Relaxed structures from a DFT study of these cases:
- C on O's site with added H near the interface of amorphous Al2O3 on amorphous In3GaZn2O8
- C on O's site near the interface of amorphous Al2O3 on amorphous In3GaZn2O8

They can include metastable forms and reference structures, such as a clean host or a free molecule. Learned potentials proposed many of the starting structures, and made any amorphous part.

A periodic cell (Al52CGa10In30O157Zn20, charge +4), relaxed in r2SCAN:
270
Lattice="11 0 0 0 11 0 0 0 26.1985" pbc="T T T"
O 0.31 10.077 0.227
O 7.538 9.486 0.278
In 8.256 3.484 0.434
In 2.566 3.799 0.618
Zn 3.555 0.372 0.746
O 5.584 7.189 0.675
Zn 6.856 0.217 0.804
Ga 5.758 5.294 1.04
O 9.232 5.134 1.11
In 3.502 7.489 1.103
In 9.403 9.151 1.081
O 5.986 3.201 1.165
O 1.346 7.741 1.18
O 3.874 5.253 1.418
In 0.07 6.074 1.361
Zn 0.065 2.502 1.596
O 3.269 9.708 1.74
O 9.218 2.247 1.803
O 3.295 2.072 1.904
Zn 1.335 9.723 1.942
O 1.076 4.029 2.283
O 9.471 7.506 2.392
O 5.824 0.121 2.486
O 0.842 0.853 2.567
O 8.863 10.525 2.662
In 5.328 2.149 2.789
O 6.521 5.624 2.804
Zn 8.453 5.772 2.75
O 4.004 7.306 3.203
Ga 2.31 1.612 3.437
Zn 4.123 5.206 3.382
Ga 10.348 0.172 3.518
In 4.332 9.562 3.529
Zn 8.955 2.722 3.626
O 0.224 9.476 3.605
O 0.578 6.559 3.71
O 7.197 2.005 3.912
O 9.527 4.511 4.129
Ga 10.185 7.785 4.099
O 4.682 3.537 4.239
In 7.295 10.754 4.171
O 3.464 0.423 4.286
In 0.684 4.495 4.323
Zn 2.359 7.19 4.281
O 6.138 9.006 4.326
In 6.328 6.947 4.524
O 10.119 1.487 4.786
O 2.639 5.349 4.833
O 1.758 2.639 4.895
O 8.489 7.144 4.955
O 2.985 8.806 5.237
Zn 1.221 9.53 5.266
In 6.398 2.844 5.617
O 6.797 4.953 5.723
O 8.736 10.245 5.74
O 6.25 0.564 5.939
O 10.811 8.163 5.902
Zn 4.25 0.601 6.003
In 3.278 3.886 6.044
In 8.885 5.035 6.053
O 5.159 7.004 6.313
Zn 1.213 1.614 6.519
In 9.423 0.958 6.718
O 4.598 2.431 6.682
O 0.109 4.768 6.65
O 0.846 10.729 6.698
O 8.293 2.895 6.769
In 8.742 8.436 6.799
Zn 0.32 6.65 6.996
In 3.942 8.421 7.117
Zn 5.749 5.468 7.274
O 2.129 2.958 7.617
O 9.207 6.481 7.557
O 4.176 10.517 7.685
O 1.781 7.83 7.793
O 6.961 8.858 7.919
In 6.373 10.873 7.908
Ga 0.719 9.423 8.001
O 4.073 4.768 8.064
O 10.861 1.737 8.162
O 8.302 0.641 8.521
In 0.384 3.756 8.59
O 10.025 9.015 8.605
In 3.913 2.562 8.684
In 7.653 2.774 8.774
O 6.724 4.739 8.901
O 5.788 1.627 9.051
Zn 8.362 5.804 9.119
O 4.27 8.373 9.298
O 9.421 4.123 9.467
Zn 0.875 0.89 9.63
Zn 2.207 7.483 9.647
O 1.445 9.986 9.605
In 6.495 8.309 9.851
In 3.513 10.308 9.874
In 4.755 5.205 9.988
O 2.777 1.312 10.052
Ga 10.07 8.164 10.274
O 8.42 7.284 10.373
In 8.572 0.1 10.54
O 1.374 3.863 10.493
O 0.477 7.019 10.566
O 6.627 10.261 10.62
O 4.375 3.302 10.701
O 7.771 2.136 10.889
O 3.141 6.362 10.888
O 5.936 6.575 10.932
Zn 5.798 1.909 11.045
O 10.411 1.354 11.053
In 8.902 3.796 11.428
Ga 2.691 2.819 11.527
O 9.731 9.57 11.485
In 1.423 5.534 11.854
O 3.763 9.589 11.889
In 4.454 7.506 12.128
Zn 7.665 6.822 12.203
C 10.336 1.684 12.32
O 10.389 2.956 12.62
Zn 5.733 10.283 12.61
O 5.297 1.16 12.7
O 7.889 4.934 12.694
O 6.247 8.373 12.749
O 2.823 4.257 12.806
O 10.148 0.819 13.202
Ga 9.944 9.09 13.286
Ga 1.876 1.562 13.502
O 8.742 7.712 13.546
O 0.616 8.338 13.637
In 2.51 9.312 13.58
O 0.438 5.534 13.732
O 3.407 7.396 13.847
Ga 5.992 1.933 14.199
O 5.761 3.789 14.159
Zn 3.99 4.503 14.236
O 7.825 2.342 14.326
Al 7.568 4.201 14.31
O 1.692 -0.001 14.409
O 6.428 10.469 14.612
O 0.959 2.61 14.675
Al 0.021 4.092 14.675
In 7.131 8.49 14.659
Al 0.62 6.969 14.781
O 9.507 9.95 14.893
O 9.329 4.388 15.101
In 9.17 1.017 15.284
O 7.255 5.683 15.373
O 3.126 9.273 15.633
O 4.079 5.71 15.82
O 10.195 7.176 15.841
Al 3.642 7.549 15.769
O 5.29 1.534 15.911
O 1.916 6.769 15.919
O 5.618 7.647 15.943
Al 8.92 5.939 16.013
O 3.037 3.451 16.228
Al 1.942 10.448 16.218
Al 6.148 0.007 16.271
Al 9.817 8.897 16.331
O 0.662 4.37 16.4
Al 5.761 5.836 16.412
Al 1.284 2.586 16.515
Al 2.384 5.137 16.551
O 8.112 8.411 16.642
O 10.37 2.087 16.675
O 7.816 0.361 16.805
O 2.078 1.068 16.834
Al 4.549 2.821 16.94
O 0.372 9.669 16.852
O 5.704 4.163 17.218
Al 9.579 3.482 17.421
O 5.503 9.785 17.361
Al 6.559 8.241 17.508
O 8.846 5.117 17.576
O 3.798 7.673 17.795
O 7.932 2.838 17.86
O 6.599 6.383 17.986
O 2.629 10.2 18.148
Al 7.187 4.449 18.17
O 2.407 5.274 18.316
Al 4.098 9.318 18.323
Al 7.852 1.17 18.376
O 4.184 2.002 18.436
O 1.392 2.64 18.589
Al 0.86 9.605 18.613
Al 2.531 1.088 18.672
Al 2.671 6.907 18.913
O 10.19 3.486 19.129
O 1.307 7.972 19.108
O 6.412 0.566 19.17
Al 1.147 4.36 19.236
O 10.157 9.107 19.203
O 9.32 0.862 19.323
O 6.809 8.539 19.254
O 0.839 0.242 19.442
Al 10.873 1.834 19.453
O 0.044 5.725 19.467
Al 7.197 6.816 19.723
O 7.479 4.746 19.902
Al 9.409 5.043 19.948
Al 10.659 7.443 19.886
Al 5.032 1.547 19.973
O 8.921 6.817 19.991
O 4.501 9.339 20.119
Al 9.442 10.327 20.233
Al 6.342 9.986 20.31
O 3.299 0.886 20.387
O 3.408 6.734 20.5
O 1.893 4.264 20.902
O 5.908 6.402 20.887
O 5.873 2.843 20.964
O 7.946 10.222 21.067
O 0.474 1.922 21.166
Al 6.102 4.646 21.35
Al 4.791 7.769 21.279
Al 0.965 0.2 21.398
O 5.518 0.373 21.389
O 2.058 9.809 21.507
Al 3.767 10.484 21.469
O 9.802 4.641 21.628
O 0.117 7.448 21.605
Al 2.939 5.506 21.669
O 10.418 10.415 21.671
O 6.131 8.808 21.958
Al 1.361 3.066 22.104
O 4.353 4.594 22.242
Al 6.471 1.686 22.301
Al 1.663 8.157 22.381
Al 0.064 5.77 22.524
O 3.588 8.226 22.57
O 8.137 2.281 22.686
Al 7.529 9.578 22.662
O 7.155 4.853 22.845
O 1.838 6.295 22.787
O 2.754 2.407 23.015
Al 8.777 4.063 22.967
O 0.601 4.031 23.311
O 3.939 10.885 23.293
O 0.977 0.442 23.369
Al 10.442 10.028 23.384
Al 4.124 3.4 23.531
O 8.969 8.917 23.462
O 7.001 0.088 23.573
O 5.563 2.377 23.702
O 9.813 5.897 23.792
Al 2.607 0.839 23.859
O 0.721 8.825 23.856
O 4.98 6.432 24.152
Al 4.112 7.903 24.211
Al 8.487 1.476 24.261
Al 6.538 5.765 24.253
Al 5.373 10.798 24.346
Al 9.234 7.399 24.422
O 9.81 0.324 24.552
O 9.295 3.361 24.611
O 5.356 9.096 24.822
Al 0.025 3.859 24.944
O 7.538 7.129 24.851
O 3.997 3.398 25.314
Al 0.475 0.619 25.363
O 2.789 8.057 25.354
O 2.288 0.598 25.535
Al 5.669 2.587 25.602
O 6.597 4.614 25.605
Al 0.997 8.418 25.619
O 7.437 1.769 25.686
O 5.153 0.758 25.843
O 10.25 7.757 25.827
Al 6.526 8.217 25.83
O 0.419 2.344 25.856
O 0.978 4.961 25.953

A periodic cell (Al52CGa10In30O157Zn20, charge +4), relaxed in r2SCAN:
270
Lattice="11 0 0 0 11 0 0 0 26.1985" pbc="T T T"
O 0.925 4.813 0.047
O 0.304 10.056 0.23
O 7.52 9.446 0.275
In 8.273 3.469 0.386
Zn 3.598 0.261 0.748
In 2.588 3.63 0.732
O 5.574 7.098 0.706
Zn 6.868 0.199 0.802
Ga 5.732 5.2 1.097
In 3.484 7.401 1.126
In 9.388 9.169 1.084
O 5.968 3.158 1.205
O 9.171 5.11 1.18
O 1.331 7.757 1.202
In 10.914 6.213 1.298
O 3.84 5.163 1.461
Zn 0.07 2.234 1.616
O 9.211 2.215 1.733
O 3.303 9.601 1.737
O 3.358 1.904 1.886
Zn 1.361 9.726 1.972
O 9.381 7.5 2.398
O 5.854 0.048 2.479
O 0.881 0.627 2.645
O 1.331 3.355 2.634
O 8.849 10.523 2.619
In 5.292 2.061 2.825
Zn 8.412 5.695 2.83
O 6.486 5.55 2.885
O 3.973 7.191 3.22
Zn 4.101 5.15 3.441
Ga 2.241 1.692 3.461
Zn 8.913 2.691 3.531
In 4.302 9.531 3.549
Ga 10.326 0.013 3.584
O 0.511 6.353 3.57
O 0.183 9.313 3.636
O 7.176 1.972 3.918
Ga 10.188 7.641 4.079
In 7.273 10.677 4.135
O 9.486 4.437 4.191
Zn 2.266 7.055 4.174
O 3.55 0.469 4.27
O 4.647 3.491 4.273
In 0.631 4.308 4.41
O 6.102 8.938 4.354
O 10.112 1.493 4.642
In 6.314 6.875 4.589
O 2.534 5.255 4.899
O 8.504 7.032 4.989
O 2.903 8.688 5.128
O 1.759 2.449 5.17
Zn 1.129 9.403 5.309
O 8.911 10.158 5.536
In 6.415 2.881 5.598
O 6.319 0.501 5.946
O 6.803 4.95 5.912
O 10.849 7.94 5.901
Zn 4.313 0.586 6.01
In 3.204 3.782 6.111
In 8.913 4.996 6.143
O 5.188 6.929 6.351
In 9.325 1.01 6.489
O 4.686 2.442 6.711
O 0.136 4.593 6.722
In 8.856 8.377 6.725
Zn 1.381 1.338 6.804
O 8.296 2.908 6.756
O 1.22 10.452 6.857
In 3.841 8.298 6.957
Zn 0.379 6.476 7.106
Zn 5.747 5.455 7.481
O 4.229 10.345 7.634
O 9.315 6.434 7.699
O 7.142 8.737 7.835
O 2.303 2.659 7.923
O 1.823 7.562 7.932
In 6.41 10.726 7.894
O 10.732 1.535 8.023
O 3.956 4.892 8.028
Ga 1 9.255 8.199
O 8.325 0.499 8.283
In 4.268 2.839 8.702
In 0.453 3.475 8.658
O 10.187 9.251 8.734
In 7.858 2.668 8.803
O 5.955 1.615 9.045
O 4.319 7.911 9.06
O 6.86 4.602 9.153
Zn 3.03 6.214 9.196
Zn 8.669 5.558 9.302
O 9.567 3.844 9.63
In 6.352 7.966 9.579
In 9.834 0.272 9.725
O 1.783 9.907 9.763
In 3.862 9.934 9.787
O 1.744 4.503 10.087
O 5.941 10.062 10.106
O 8.232 7.264 10.299
Ga 9.746 8.289 10.294
O 0.324 1.568 10.663
O 8.281 1.582 10.69
O 4.534 3.331 10.672
Zn 6.415 0.912 10.84
O 0.076 7.209 10.829
Zn 1.567 8.422 10.911
O 2.726 6.909 11.061
O 5.829 6.458 11.164
O 2.432 1.739 11.252
Ga 2.862 3.579 11.294
In 6.106 4.424 11.267
O 9.801 9.779 11.427
C 1.214 1.479 11.565
In 9.32 2.966 11.797
In 1.111 5.709 11.885
O 3.654 9.574 11.953
Zn 7.547 7.027 12.165
O 10.938 4.013 12.348
O 7.882 4.558 12.328
In 4.344 7.389 12.302
O 5.533 1.142 12.514
O 2.903 4.653 12.713
O 6.131 8.443 12.799
Zn 5.436 10.262 12.867
Ga 9.921 9.197 13.234
O 9.85 1.486 13.317
O 8.703 7.8 13.441
Ga 0.678 1.376 13.499
O 0.621 8.482 13.611
O 5.621 3.969 13.653
In 2.504 9.511 13.717
Ga 5.864 2.09 14.045
O 0.768 5.782 13.985
O 3.349 7.59 14.034
Al 10.973 4.246 14.114
Al 7.545 4.317 14.126
O 7.601 2.561 14.446
Zn 3.817 4.565 14.367
O 1.419 0.067 14.52
O 0.998 2.872 14.534
O 9.346 4.62 14.69
In 7.13 8.604 14.673
O 6.272 10.511 14.659
O 9.435 10.053 14.819
Al 0.703 7.212 14.921
In 9.011 1.183 15.233
O 7.213 5.788 15.185
O 3.071 9.461 15.74
O 5.17 1.682 15.765
Al 8.955 5.995 15.793
O 10.138 7.349 15.777
O 4.048 5.84 15.879
Al 3.619 7.692 15.902
O 5.604 7.767 15.97
O 3.011 3.615 16.141
O 1.881 6.954 16.178
Al 6.039 0.159 16.273
Al 1.204 2.698 16.318
Al 9.754 9.053 16.311
Al 1.838 10.613 16.307
Al 5.771 5.948 16.371
O 10.369 2.16 16.552
O 8.055 8.617 16.637
O 0.596 4.369 16.746
Al 2.275 5.247 16.663
O 7.719 0.503 16.764
O 2.032 1.256 16.861
Al 4.521 2.95 16.889
O 0.292 9.79 16.912
O 5.779 4.227 17.075
O 8.873 5.16 17.328
Al 9.8 3.617 17.417
O 5.445 9.931 17.397
Al 6.519 8.364 17.515
O 8.058 2.923 17.846
O 6.644 6.457 17.924
O 3.812 7.806 17.865
Al 7.284 4.507 18.057
O 2.566 10.347 18.177
Al 7.887 1.275 18.36
O 4.222 2.115 18.389
O 2.466 5.337 18.415
Al 4.048 9.467 18.367
Al 2.533 1.237 18.702
Al 0.815 9.685 18.678
O 1.42 2.668 18.846
Al 2.678 6.995 18.96
O 6.45 0.654 19.173
O 10.202 3.558 19.186
O 1.316 8.063 19.158
O 9.323 0.928 19.346
Al 1.142 4.416 19.267
O 6.79 8.593 19.258
O 10.134 9.145 19.253
O 0.032 5.792 19.482
O 0.783 0.272 19.574
Al 10.88 1.907 19.578
Al 7.209 6.85 19.688
O 7.518 4.822 19.819
Al 5.075 1.631 19.937
Al 10.658 7.496 19.929
Al 9.425 5.087 20.04
O 8.921 6.865 20.061
O 4.496 9.43 20.146
O 3.373 0.967 20.35
Al 6.352 10.056 20.312
Al 9.454 10.397 20.26
O 3.404 6.801 20.549
O 5.908 2.926 20.94
O 5.914 6.447 20.866
O 1.831 4.361 20.99
O 7.952 10.251 21.081
O 0.416 1.958 21.311
Al 6.106 4.711 21.348
Al 4.793 7.822 21.291
O 5.56 0.456 21.398
Al 0.922 0.234 21.497
Al 3.787 10.588 21.468
O 0.162 7.472 21.639
O 2.087 9.895 21.57
O 9.845 4.635 21.697
Al 2.943 5.562 21.717
O 10.392 10.418 21.735
O 6.119 8.851 21.967
Al 1.353 3.122 22.173
O 4.352 4.615 22.25
Al 6.461 1.789 22.281
Al 1.696 8.199 22.416
Al 0.111 5.795 22.591
O 3.6 8.245 22.607
O 8.138 2.273 22.748
Al 7.537 9.564 22.654
O 7.177 4.863 22.845
O 1.87 6.347 22.869
O 2.764 2.408 23.021
Al 8.804 4.061 23.033
O 3.979 10.915 23.293
O 0.985 0.459 23.436
O 0.676 4.083 23.441
Al 10.404 9.97 23.42
O 8.946 8.87 23.475
O 7.035 0.034 23.632
Al 4.116 3.423 23.554
O 5.57 2.416 23.703
O 9.832 5.926 23.816
Al 2.64 0.846 23.89
O 0.725 8.838 23.893
Al 8.388 1.301 24.249
O 4.973 6.392 24.167
Al 4.099 7.857 24.236
Al 6.527 5.722 24.281
Al 5.386 10.744 24.361
Al 9.202 7.38 24.453
O 9.788 0.262 24.57
O 9.338 3.426 24.669
O 7.524 7.076 24.9
O 5.335 9.048 24.86
Al 0.062 3.805 25.047
Al 0.501 0.559 25.328
O 3.971 3.356 25.337
O 2.778 7.996 25.38
O 2.321 0.514 25.55
Al 5.662 2.574 25.618
O 6.562 4.544 25.609
Al 1.014 8.435 25.647
O 7.431 1.742 25.688
O 5.169 0.728 25.833
O 0.458 2.257 25.882
O 10.244 7.735 25.854
Al 6.5 8.16 25.874

A periodic cell (Al52CGa10In30O157Zn20, charge +4), relaxed in r2SCAN:
270
Lattice="11 0 0 0 11 0 0 0 26.1985" pbc="T T T"
O 0.35 10.14 0.213
In 8.324 3.47 0.342
O 7.543 9.46 0.292
In 2.554 3.792 0.576
O 5.609 7.145 0.649
Zn 3.55 0.389 0.736
Zn 6.828 0.185 0.806
Ga 5.773 5.253 1.024
O 9.279 5.137 1.057
In 3.525 7.475 1.088
In 9.417 9.183 1.117
O 6.006 3.193 1.155
O 1.376 7.783 1.198
O 3.887 5.232 1.403
In 0.103 6.109 1.367
Zn 0.068 2.523 1.546
O 3.297 9.724 1.728
O 9.22 2.255 1.782
O 3.332 2.071 1.913
Zn 1.358 9.762 1.924
O 1.088 4.031 2.264
O 9.474 7.509 2.423
O 5.84 0.113 2.51
O 0.857 0.866 2.557
Zn 8.481 5.747 2.691
O 8.888 10.539 2.686
In 5.367 2.15 2.781
O 6.554 5.612 2.787
O 4.023 7.305 3.18
Ga 2.345 1.588 3.422
Zn 4.138 5.196 3.355
Ga 10.383 0.181 3.526
In 4.363 9.546 3.511
Zn 8.972 2.715 3.602
O 0.252 9.482 3.611
O 0.599 6.564 3.717
O 7.228 1.97 3.929
O 9.541 4.506 4.102
Ga 10.212 7.791 4.12
O 4.724 3.54 4.227
In 7.322 10.73 4.192
O 3.447 0.373 4.324
In 0.702 4.485 4.289
Zn 2.388 7.179 4.27
O 6.173 8.982 4.298
In 6.377 6.928 4.502
O 10.152 1.483 4.803
O 2.663 5.334 4.807
O 1.783 2.631 4.861
O 8.53 7.146 5.002
Zn 1.295 9.537 5.231
O 3.041 8.765 5.256
In 6.439 2.827 5.619
O 6.841 4.934 5.688
O 8.776 10.213 5.754
O 10.871 8.165 5.932
Zn 4.314 0.522 6.016
O 6.305 0.514 5.993
In 3.303 3.844 5.985
In 8.917 5.042 6.03
O 5.221 6.992 6.299
Zn 1.224 1.576 6.438
O 4.63 2.386 6.622
O 0.14 4.733 6.59
In 9.397 0.949 6.716
O 0.995 10.681 6.714
O 8.314 2.89 6.775
In 8.776 8.408 6.832
Zn 0.365 6.607 6.98
In 3.962 8.353 7.132
Zn 5.827 5.466 7.249
O 2.181 2.896 7.586
O 9.279 6.44 7.582
O 1.821 7.717 7.824
O 4.256 10.458 7.759
Ga 0.77 9.322 7.948
O 4.119 4.752 8.008
O 6.992 8.813 7.955
In 6.446 10.849 7.986
O 10.897 1.712 8.065
In 0.39 3.72 8.494
O 8.357 0.644 8.575
In 4.005 2.578 8.604
O 10.066 9.014 8.6
In 7.719 2.796 8.795
O 6.764 4.77 8.883
O 5.839 1.663 9.054
Zn 8.454 5.748 9.161
O 4.226 8.213 9.316
Zn 0.952 0.808 9.441
O 9.473 4.051 9.503
O 1.528 9.941 9.534
Zn 2.266 7.411 9.712
In 4.761 5.301 9.905
In 6.522 8.277 9.891
In 3.567 10.24 9.863
O 2.824 1.315 10.067
O 1.543 3.947 10.295
Ga 10.049 8.181 10.26
O 8.428 7.254 10.393
O 0.463 7.042 10.532
In 8.606 0.132 10.639
O 4.468 3.397 10.65
O 6.63 10.259 10.559
O 7.818 2.116 10.898
O 10.689 1.131 10.973
Zn 5.843 1.976 11.046
O 5.891 6.593 10.977
O 3.071 6.202 11.08
Ga 2.774 2.859 11.177
In 9.007 3.639 11.549
O 9.718 9.529 11.526
In 1.124 5.476 11.764
O 3.739 9.565 11.874
Zn 7.65 6.728 12.207
In 4.403 7.453 12.225
C 10.817 1.2 12.264
O 10.757 3.951 12.437
O 5.348 1.144 12.647
O 7.702 4.826 12.557
Zn 5.716 10.281 12.565
O 6.203 8.396 12.737
O 9.766 1.004 12.934
O 2.68 2.908 12.988
Ga 9.896 9.014 13.321
Ga 1.368 1.661 13.523
O 8.671 7.658 13.573
In 2.495 9.4 13.595
O 0.606 8.378 13.67
O 0.946 5.592 13.924
O 3.337 7.483 13.924
O 5.615 3.752 14.094
Ga 5.96 1.903 14.191
Al 10.866 4.21 14.194
Al 7.441 4.251 14.233
O 1.669 0.098 14.403
O 7.772 2.424 14.376
Zn 3.761 4.052 14.404
In 7.047 8.514 14.649
O 6.395 10.515 14.62
O 0.593 2.727 14.774
O 9.312 4.608 14.849
Al 0.724 7.064 14.881
O 9.49 10.016 14.857
In 9.121 1.09 15.316
O 7.157 5.693 15.317
O 3.063 9.326 15.655
O 3.982 5.698 15.799
O 10.188 7.242 15.793
Al 3.598 7.58 15.825
O 5.236 1.551 15.911
Al 8.873 6.011 15.894
O 5.553 7.658 15.937
O 1.879 6.86 16.148
O 2.944 3.464 16.174
Al 1.894 10.514 16.23
Al 6.122 0.038 16.293
Al 9.778 8.945 16.31
Al 5.674 5.828 16.377
Al 1.089 2.607 16.571
Al 2.296 5.165 16.632
O 8.066 8.423 16.595
O 7.787 0.395 16.819
O 1.987 1.131 16.843
O 10.283 2.049 16.808
Al 4.495 2.833 16.947
O 0.554 4.335 16.865
O 0.325 9.716 16.858
O 5.669 4.161 17.194
O 8.814 5.159 17.442
O 5.477 9.806 17.36
Al 9.695 3.603 17.476
Al 6.511 8.239 17.497
O 3.81 7.721 17.823
O 7.97 2.893 17.872
O 6.563 6.388 17.953
Al 7.199 4.48 18.108
O 2.597 10.249 18.146
Al 4.074 9.37 18.338
Al 7.858 1.231 18.385
O 4.132 2.015 18.432
O 2.477 5.281 18.384
Al 0.826 9.623 18.62
Al 2.477 1.11 18.7
O 1.356 2.608 18.693
Al 2.671 6.94 18.922
O 1.3 8.001 19.124
O 6.404 0.591 19.169
O 10.154 3.524 19.231
Al 1.099 4.383 19.163
O 6.796 8.544 19.236
O 10.134 9.116 19.218
O 9.287 0.886 19.379
O 0.798 0.235 19.491
Al 10.836 1.855 19.514
O 0.014 5.754 19.492
Al 7.185 6.816 19.699
O 7.476 4.778 19.865
Al 10.647 7.463 19.91
Al 5.007 1.544 19.95
Al 9.396 5.073 20.042
O 8.9 6.843 20.034
O 4.497 9.366 20.126
Al 6.342 9.989 20.306
Al 9.438 10.341 20.255
O 3.3 0.88 20.392
O 3.408 6.773 20.508
O 5.863 2.854 20.922
O 1.861 4.288 20.872
O 5.898 6.409 20.869
O 7.94 10.206 21.08
O 0.437 1.919 21.229
Al 6.077 4.661 21.311
Al 4.787 7.776 21.276
Al 0.939 0.202 21.43
O 5.516 0.376 21.401
O 2.046 9.825 21.534
Al 3.756 10.479 21.491
Al 2.935 5.503 21.627
O 0.128 7.45 21.626
O 9.744 4.696 21.738
O 10.401 10.406 21.707
O 6.135 8.791 21.951
Al 1.378 3.085 22.083
Al 6.416 1.714 22.246
O 4.346 4.586 22.205
Al 1.682 8.164 22.392
Al 0.128 5.783 22.562
O 3.61 8.277 22.574
O 8.109 2.163 22.684
Al 7.549 9.505 22.655
O 7.138 4.795 22.811
O 1.901 6.326 22.777
Al 8.695 3.89 22.917
O 2.771 2.398 22.976
O 0.677 4.073 23.293
O 3.933 10.889 23.32
O 0.973 0.437 23.416
Al 10.459 10.003 23.415
Al 4.123 3.405 23.511
O 8.992 8.874 23.473
O 7.018 10.988 23.628
O 5.565 2.368 23.68
Al 2.609 0.868 23.872
O 0.74 8.816 23.876
O 10.132 5.966 24.006
O 5.014 6.421 24.108
Al 8.337 1.224 24.223
Al 6.561 5.731 24.229
Al 4.124 7.878 24.202
Al 5.362 10.754 24.362
Al 9.305 7.395 24.481
O 9.787 0.289 24.561
O 9.267 3.514 24.567
O 7.588 7.077 24.84
O 5.373 9.057 24.83
Al 10.965 4.109 24.887
Al 0.455 0.717 25.34
O 4.011 3.399 25.293
O 2.811 8.058 25.356
O 2.281 0.747 25.559
Al 5.684 2.596 25.588
O 6.593 4.569 25.571
Al 1.021 8.456 25.639
O 7.439 1.744 25.666
O 5.162 0.746 25.839
O 0.349 2.466 25.799
Al 6.561 8.175 25.817
O 10.259 7.833 25.901
O 1.043 5.046 25.963
